DFT results

| Formula | System | Functional | Remark | ²H quadrupole coupling constant C_Q [MHz] | Asymmetry parameter of the nuclear quadrupole interaction |
|---|---|---|---|---|---|
| amorphous mixed oxide of indium, gallium and zinc in the atomic proportions 2:3:1 | H atom (of a hydroxyl; nearest O at 1.004 and 1.68 Å; its O has Zn at 1.94 Å (which has 5 O), In at 2.05 Å (6 O), In at 2.52 Å (6 O)) at interstitial H (charge -1; as a hydroxyl; nearest metals Ga at 2.3 Å, Zn at 2.5 Å, In at 2.6 Å, Ga at 3.1 Å and In at 3.1 Å) | HSE06 on r2SCAN geometries | such values missed their lab check, which had only other elements; a learned potential made the glass; metals trap two of the electrons, and in HSE06 such forms are almost never as stable as charge +1; includes a lasting rearrangement of the glass | 0.180 | 0.05 |
| amorphous mixed oxide of indium, gallium and zinc in the atomic proportions 1:4:1 | H atom (of a hydroxyl; nearest O at 0.999 and 1.68 Å; its O has Ga at 1.93 Å (which has 5 O), Zn at 1.99 Å (3 O), In at 2.45 Å (5 O)) at interstitial H (charge -1; as a hydroxyl; nearest metals Ga at 2.4 Å, Zn at 2.5 Å, Ga at 2.8 Å, In at 2.8 Å and Zn at 3.0 Å) | r2SCAN meta-GGA | such values missed their lab check, which had only other elements; a learned potential made the glass; metals trap two of the electrons, and in HSE06 such forms are almost never as stable as charge +1 | 0.197 | 0.07 |